First-principles data

Task: estimate the r2SCAN ΔSCF result for Al on the Si site paired with N on the C site in 4H-SiC (4H polytype, charge 0, on the Si site with 4 C at 1.88 to 1.89 Å and the C site with 4 Si at 1.88 to 1.90 Å, atom: N with 3 Si at 1.86 to 1.87 Å and 1 Al at 2.00 Å, part of the defect) (remark: such values missed their lab check).
Answer: core-level N 1s binding-energy shift (relative to N on C's site at charge +1) -0.83 eV, initial-state part of the N 1s shift (relative to N on C's site at charge +1) -0.97 eV and final-state (screening) part of the N 1s shift (relative to N on C's site at charge +1) 0.14 eV

Task: estimate the PBEsol ΔSCF on r2SCAN+rVV10 geometries result for an N atom (in CuH3N2; bonded to H, N and Cu) of the adsorbed product of the step O-Cu(hfac)* + N2H4 → O-Cu(NHNH2)* + Hhfac (earlier: Cu(hfac)2 binds at O-H and loses hfac as Hhfac) on (101)-oriented α-cristobalite SiO2 with a single-silanol surface concentration of 4.9 × 10¹⁴ cm⁻² (coverage 0.61 per nm²) (remark: not checked against measurements; the product may have lower forms; less sure, as electrons probably drifted into a level that the hole pulls down; about the mean of a spin-split line).
Answer: core-level N 1s binding-energy shift (relative to N bonded to 2 H and N in gaseous N2H4) -0.02 eV